Calculated properties

With r2SCAN+rVV10, we obtain for a NdMg2(110)/Gd3Ga5O12(110) junction a shortest distance across of 2.02 Å and an interface dipole of 0.74 eV.